Computed values

Crystal & Symmetry & System & Method & Result & experiment \\
\hline
matlockite-type SrFBr & - & -2% strain applied along the [110] axis & PBE & a-axis length 4.201 Å; c-axis lattice parameter 7.730 Å; mass per unit volume 4.541 g/cm3; mean nearest-neighbour distance 2.757 Å; shortest center-to-vertex distance in the F coordination polyhedron 2.528 Å; longest F–neighbour distance in the first coordination sphere 2.528 Å & unstrained SrFBr (PbFCl type, P4/nmm): a = 4.218, c = 7.337 Å \\
Ta2NbVO10 & Pm & +2% uniaxial strain along [100] & r2SCAN & a-axis length 4.001 Å; lattice parameter b 3.774 Å; c-axis lattice parameter 12.63 Å; mass per unit volume 5.796 g/cm3; mean nearest-neighbour distance 1.825 Å; shortest center-to-vertex distance in the V coordination polyhedron 1.598 Å & - \\